Calculated properties

With DD-RSH-CAM, we obtain for an Ag interstitial defect ($\mathrm{Ag_{i}}$) in 2H-molybdenum(IV) selenide (remark: a lower state may be missing; a less sure level; may be too deep; less sure for a partly filled d or f shell; this method missed its lab check) an E(0/+1) - E$_{VBM}$ of 1.18 eV and an E$_{CBM}$ - E(0/+1) of 0.20 eV.

Calculations on Bi replacing Ga (BiGa) in AlGa$_{3}$P$_{4}$ (P$\bar{4}$3m) (alloy with an ordered atomic arrangement) with r2SCAN with HSE06 band edges (remark: spin-orbit coupling matters here, and is left out) yield an E(+1/+2) - E$_{VBM}$ of 0.48 eV, an E$_{CBM}$ - E(+1/+2) of 1.81 eV, an E(0/+1) - E$_{VBM}$ of 1.08 eV and an E$_{CBM}$ - E(0/+1) of 1.21 eV.

Calculations on a defect pair of P replacing Si and Mg replacing Si (PSi–MgSi) in quartz (silicon(IV) oxide) (P3$_{2}$21) (N↑ − N↓ equivalent to 0 μB at q = +1 and 1 μB at q = 0, higher-lying local minimum at q = 0) with HISS (remark: it has rearranged away from the named sites; this method missed its lab check) yield an E(0/+1) - E$_{VBM}$ of 1.90 eV and an E$_{CBM}$ - E(0/+1) of 7.07 eV.

With HSE06, we obtain for Mg replacing Ti (MgTi) in tetragonal strontium titanium trioxide (N↑ − N↓ equivalent to 0 μB at q = 0 and 1 μB at q = -1, higher-lying local minimum at q = -1) (remark: one charge is never the lowest (negative U); depends on the cell's size; may include a distortion of the host itself) an E(−1/0) - E$_{VBM}$ of 1.04 eV and an E$_{CBM}$ - E(−1/0) of 2.31 eV.

With r2SCAN, we obtain for a defect pair of Sn replacing Hf and C replacing O (SnHf–CO) in m-hafnium(IV) oxide (O sublattice position coordinated by 3 Hf atoms, mean separation 2.08 Å, total spin magnetization 0 μB (charge state +2), 1 μB (charge state +1), metastable state of the +2 defect) (remark: one charge is never the lowest (negative U); this method missed its lab check) an E(+1/+2) - E$_{VBM}$ of 1.52 eV and an E$_{CBM}$ - E(+1/+2) of 3.06 eV.

With G0W0@r2SCAN + r2SCAN relaxation energies, we obtain for Br on As's site in CuAu-ordered GaAlAs2 (P-4m2) (an ordered alloy) (remark: a charge may not be stable; not converged with the cell's size; not checked against measurements) an E(+1/+2) - E$_{VBM}$ of 1.52 eV and an E(0/+1) - E$_{VBM}$ of 1.49 eV.

With HSEsol, we obtain for a defect pair of Y replacing Zr and F replacing O (YZr–FO) in monoclinic zirconium(IV) oxide (P2$_{1}$/c) (most favourable atomic arrangement for each defect charge) (remark: one charge would lose its carrier to a band; not checked against measurements) an E(−1/0) - E$_{VBM}$ of 5.23 eV, a pressure coefficient of the (0/-1) transition level relative to the valence band maximum of 25 meV/GPa and a pressure coefficient of E$_{C}$ − ε(0/-1) of -18 meV/GPa.

Calculations on Pb replacing Cd (PbCd) in cubic cadmium(II) telluride (N↑ − N↓ equivalent to 1 μB at q = +1 and 0 μB at q = 0) with DD-r2SCAN yield an E(0/+1) - E$_{VBM}$ of 0.56 eV and an E$_{CBM}$ - E(0/+1) of 1.24 eV.

Calculations on a defect pair of a Zn vacancy and In replacing Zn (VZn–InZn) in B4 zinc monoxide (most favourable atomic arrangement for each defect charge) with HSE06 (remark: not checked against measurements) yield an E(−1/0) - E$_{VBM}$ of 0.85 eV, a pressure coefficient of the (0/-1) transition level relative to the valence band maximum of -13 meV/GPa and a pressure coefficient of E$_{C}$ − ε(0/-1) of 29 meV/GPa.

With HISS, we obtain for a defect pair of a H interstitial defect and Ta replacing Hf ($\mathrm{H_{i}}$–$\mathrm{Ta_{Hf}}$) in hafnium zirconate (HfZrO$_{4}$) (Pc) (N↑ − N↓ equivalent to 1 μB at q = -1 and 0 μB at q = -2, higher-lying local minimum at q = -1) (remark: this method missed its lab check) an E(−2/−1) - E$_{VBM}$ of 5.51 eV and an E$_{CBM}$ - E(−2/−1) of 0.98 eV.

With HSE06, we obtain for a defect pair of an O vacancy and C replacing O (VO–CO) in alpha-aluminum(III) oxide (R$\bar{3}$c) (N↑ − N↓ equivalent to 0 μB at q = +2 and 1 μB at q = +1, higher-lying local minimum at q = +2) an E(+1/+2) - E$_{VBM}$ of 2.62 eV and an E$_{CBM}$ - E(+1/+2) of 5.49 eV.

With HSE06, we obtain for a defect pair of Zn replacing Al and Zn replacing Al (ZnAl–ZnAl) in wurtzite aluminium nitride (P6$_{3}$mc) (most favourable atomic arrangement for each defect charge) (remark: the spin is unsure; its two charges lie on unlike sites or axes; not checked against measurements) an E(0/+1) - E$_{VBM}$ of 0.29 eV, a pressure coefficient of the (+1/0) transition level relative to the valence band maximum of 2 meV/GPa and a pressure coefficient of E$_{C}$ − ε(+1/0) of 42 meV/GPa.

Calculations on an As interstitial defect ($\mathrm{As_{i}}$) in h-boron nitride (P6$_{3}$/mmc) with HSE06 (remark: a lower state may be missing; the host's gap may be too narrow; this method missed its lab check) yield an E(−3/−1) - E$_{VBM}$ of 4.61 eV and an E$_{CBM}$ - E(−3/−1) of 0.91 eV.

Calculations on In_Si in free-standing monolayer WSi$_{2}$N$_{4}$ with rev-vdW-DF2 (remark: a shallow level, mostly set by the cell's size; depends on the cell's size; such values missed their lab check) yield an E(−1/0) - E$_{VBM}$ of 0.41 eV, an E$_{CBM}$ - E(−1/0) of 1.67 eV and a position of the 0/-1 defect transition level relative to E$_{vac}$ of -4.94 eV.

Calculations on a defect pair of a vacancy and a substitutional As atom (VGe–AsGe) in diamond-cubic germanium (Fd$\bar{3}$m) (N↑ − N↓ equivalent to 1 μB at q = -2 and 0 μB at q = -3) with HSE06 (remark: less sure for a partly filled level) yield an E(−3/−2) - E$_{VBM}$ of 0.59 eV and an E$_{CBM}$ - E(−3/−2) of 0.20 eV.

With HSE06, we obtain for Au replacing Zn (AuZn) in zinc-blende ZnSe (N↑ − N↓ equivalent to 1 μB at q = 0 and 0 μB at q = -1) an E(−1/0) - E$_{VBM}$ of 0.70 eV and an E$_{CBM}$ - E(−1/0) of 1.72 eV. In the lab, ZnSe (F-43m) shows a defect level above the valence band of 550 meV (for Au, acceptor, approximate value, photoluminescence) and a defect level above the valence band of 550 meV (for Au, acceptor, approximate value, unstrained ZnSe).

Calculations on a Ti interstitial defect ($\mathrm{Ti_{i}}$) in AlGaSb$_{2}$ (P$\bar{4}$m2) (alloy with an ordered atomic arrangement) with DD-RSH-CAM (remark: a lower state may be missing; spin-orbit coupling matters here, and is left out; less sure for a partly filled d or f shell; this method missed its lab check) yield an E(+1/+2) - E$_{VBM}$ of 0.41 eV and an E$_{CBM}$ - E(+1/+2) of 0.75 eV.

With DD-r2SCAN, we obtain for W replacing In (WIn) in ZB indium monophosphide (N↑ − N↓ equivalent to 2 μB at q = +1 and 1 μB at q = 0) an E(0/+1) - E$_{VBM}$ of 1.26 eV and an E$_{CBM}$ - E(0/+1) of 0.22 eV.

With PBEsol on r2SCAN geometries, we obtain for an extra Ni atom in organosilicate glass (SiCOH) with CH2 as a quarter of its bridges (mean over cells' lowest sites) (remark: not checked against measurements; the glass is a bond-switching model) an E(0/+1) - E$_{VBM}$ of 1.93 eV and an E(−1/0) - E$_{VBM}$ of 4.24 eV.

Calculations on a single Fe atom inserted into an amorphous SiN:H network with 20 at.% H (most stable site in each amorphous cell, cell-averaged) with r2SCAN (remark: not checked against measurements; the glass is a bond-switching model; the guest binds to a flaw of the glass in some cells; inside a band) yield an E(+2/+3) - E$_{VBM}$ of -0.55 eV.

Calculations on a defect pair of a H interstitial defect and P replacing Te ($\mathrm{H_{i}}$–$\mathrm{P_{Te}}$) in zinc telluride (ZnTe) (F$\bar{4}$3m) (most favourable atomic arrangement for each defect charge) with HSE06 (remark: the pair may not be bound; not checked against measurements) yield an E(−2/0) - E$_{VBM}$ of 1.96 eV, a pressure coefficient of the (0/-2) transition level relative to the valence band maximum of -30 meV/GPa and a pressure coefficient of E$_{C}$ − ε(0/-2) of 139 meV/GPa.

With PBEsol on r2SCAN geometries, we obtain for interstitial Ag in amorphous La$_{2}$Si$_{2}$O$_{7}$ (most stable site in each amorphous cell, cell-averaged) (remark: not checked against measurements; a learned potential made the glass) an E(+1/+2) - E$_{VBM}$ of 0.34 eV and an E(−1/+1) - E$_{VBM}$ of 2.91 eV.

With HSE06, we obtain for a W interstitial defect ($\mathrm{W_{i}}$) in α-molybdic anhydride (Pnma) (remark: a lower state may be missing; spin-orbit coupling matters here, and is left out; less sure for a partly filled d or f shell; the host's gap is unsure; this method missed its lab check) an E(+3/+5) - E$_{VBM}$ of 1.83 eV and an E$_{CBM}$ - E(+3/+5) of 1.69 eV.

With G0W0@r2SCAN + r2SCAN relaxation energies, we obtain for Sn replacing Se (SnSe) in Zn$_{3}$MgSe$_{4}$ (P$\bar{4}$3m) (alloy with an ordered atomic arrangement) (remark: a charge may not be stable; the host's gap may be too narrow; not converged with the cell's size; not checked against measurements) an E(+2/+3) - E$_{VBM}$ of 0.82 eV and an E(+1/+2) - E$_{VBM}$ of 1.07 eV.